First-principles data

With r2SCAN+rVV10, we obtain for Ca6PdBi2 (P-62m) an atomic volume of 30.7 A^3/atom.
With r2SCAN+rVV10, we obtain for NpHgSrBr6 (P312) a principal EFG component V_zz at the Sr site of 1.55 ×10²¹ V/m², a η_Q(Sr) of 0.00, a magnitude of the Sr quadrupole coupling constant of 11.4 MHz, a highest Sr NQR frequency of 1.91 MHz, a principal EFG component V_zz at the Br site of 9.35 ×10²¹ V/m² and a η_Q(Br) of 0.75.